First-principles data

When the (102) surface of KAu3Ga4 (P4/mmm) is calculated with r²SCAN, the γ_surf is 0.6 J m⁻².
When the Br3OPa(20-3) surface (C2/m, #12) is calculated with r2SCAN+rVV10, the γ_surf is 0.1 J m⁻².
When the Ir3O8Ru(013) surface (Immm, #71) is calculated with r²SCAN, the γ_surf is 2.0 J m⁻².
We ran r2SCAN+rVV10 on the GeSc4Si2Te(010) surface (Cmcm, #63) and found that its γ_surf is 0.3 J m⁻².
We ran r²SCAN on the NiSn6Y2(130) surface (Cmmm, #65) (spin polarization neglected) and found that its γ_surf is 0.8 J m⁻².
We ran r²SCAN on the (11-1) surface of Ta3GaSi5 (C2) and found that its γ_surf is 2.0 J m⁻².
When the In2O3(001) surface (Pnma, #62) is calculated with r²SCAN (remark: perhaps lowered by a distortion), the γ_surf is 1.0 J m⁻².
We ran r²SCAN on the N3YZr2(110) surface (I4/mmm, #139) and found that its γ_surf is 1.3 J m⁻².
We ran r²SCAN on the (213) surface of Sc2TiAl6 (I41/amd) and found that its γ_surf is 1.5 J m⁻².
We ran r²SCAN on the (112) surface of NiGaSn (P4/nmm) (no spin) and found that its γ_surf is 0.9 J m⁻².
We ran r²SCAN on the AsLiO6Te(100) surface (P4_2nm, #102) and found that its γ_surf is 0.9 J m⁻².
We ran r2SCAN+rVV10 on the BaBiInS4SeSr(113) surface (Cmc2_1, #36) and found that its γ_surf is 0.6 J m⁻².